Computed values

compound & symmetry & case & method & mean outward relaxation of the nearest neighbours around the defect [angstrom] & largest host-atom relaxation distance [angstrom] \\
\hline
PtHfTe$_4$ & P-3m1 & neutral Hf antisite on the Te site (next to 3 Hf), 24 atoms/cell & r2SCAN+rVV10 & -0.106 & 0.197 \\
AlSr$_3$O$_4$H & I4/mcm & neutral vacant O site, 36 atoms/cell & r2SCAN & -0.128 & 0.158 \\
Al$_3$GaCo$_3$ & R-3m & neutral vacant Co site, 28 atoms/cell & PBEsol & -0.007 & 0.076 \\
Ga$_6$N$_2$P$_3$As & P3m1 & neutral vacant As site, 48 atoms/cell & r2SCAN & -0.127 & 0.322 \\
V2Mn4GeSi & P4/mmm & neutral V vacancy (site 1 of 2), 32-atom cell & PBEsol & -0.066 & 0.067 \\
K$_2$AsHF$_6$ & P1 & neutral vacant K site (6-fold site), 30 atoms/cell & HSE06 & 0.440 & 1.366 \\
InNaK$_2$As$_2$ & C2/c & neutral K antisite on the In site, 24 atoms/cell & r2SCAN & 0.311 & 0.352 \\
Sc$_3$ZrN$_4$ & Pm-3m & neutral vacant N site (next to 4 Sc and 2 Zr), 32 atoms/cell & r2SCAN & 0.077 & 0.097 \\
RhCrTi$_2$ & P4/mmm & neutral vacant Cr site, 32 atoms/cell & r2SCAN & -0.058 & 0.058 \\
NbTa$_7$C$_4$ & P3m1 & neutral vacant Ta site (site 2 of 7), 48 atoms/cell & r2SCAN & 0.062 & 0.080 \\
PtCaAs & P-6m2 & neutral vacant Ca site, 24 atoms/cell & r2SCAN & -0.009 & 0.039 \\
Ga3AlP3As & Pmm2 & neutral Ga-on-As antisite (next to 4 Al), 32-atom cell & r2SCAN & 0.062 & 0.125 \\
Si$_6$C & R3m & neutral Si antisite on the C site (site 1 of 2), 42 atoms/cell & r2SCAN & 0.289 & 0.329 \\
CsMnTe2 & P-1 & neutral Te vacancy (8-fold site), 32-atom cell & r2SCAN & 0.381 & 0.580 \\
Pd$_9$Cr$_2$Nb & P4/mmm & neutral vacant Pd site (site 3 of 4), 48 atoms/cell & r2SCAN & -0.031 & 0.059 \\
Sc$_6$SiAs$_2$Se$_3$ & C2/m & neutral vacant Se site (site 2 of 2), 36 atoms/cell & r2SCAN & 0.022 & 0.040 \\